rev-vdW-DF2 run on AlH3(N(CH3)3) adsorbed on Al-terminated θ-CuAl2(001) precovered with 15.7 Al per nm², 1.46 nm² cell finished: minimum Al-Al bond length between adsorbate and surface = 2.78 angstrom, closest H(ads)–Al(surf) contact = 1.73 angstrom, d_Al–N of the adsorbed species = 2.13 angstrom, d_C–N of the adsorbed species = 1.48 angstrom, longest Al-H bond length in the adsorbate = 1.80 angstrom
rev-vdW-DF2 run on Al(N(CH3)2)2(EtCp) adsorbed on Al-terminated RuAl(100) finished: minimum Al-Al bond length between adsorbate and surface = 2.42 angstrom, closest Al(ads)–Ru(surf) contact = 2.60 angstrom, closest C(ads)–Al(surf) contact = 2.10 angstrom, closest N(ads)–Al(surf) contact = 2.11 angstrom, longest carbon-carbon bond length in the adsorbate = 1.59 angstrom, d_Al–C of the adsorbed species = 2.35 angstrom
rev-vdW-DF2 run on Al(C2H5)Br2 adsorbed on the Al/Sc termination of Al3Sc(111) (remark: some starts fell apart, so it may be short-lived) finished: minimum Al-Al bond length between adsorbate and surface = 2.62 angstrom, closest Al(ads)–Sc(surf) contact = 3.19 angstrom, closest Br(ads)–Sc(surf) contact = 2.81 angstrom, longest Al-Br bond length in the adsorbate = 2.59 angstrom, d_Al–C of the adsorbed species = 1.98 angstrom, C-C bond length of the adsorbed species = 1.53 angstrom
rev-vdW-DF2 run on AlH3 adsorbed on Al-terminated γ-TiAl(110) finished: minimum Al-Al bond length between adsorbate and surface = 2.55 angstrom, closest Al(ads)–Ti(surf) contact = 2.76 angstrom, closest H(ads)–Al(surf) contact = 1.71 angstrom, closest H(ads)–Ti(surf) contact = 1.88 angstrom, longest Al-H bond length in the adsorbate = 1.92 angstrom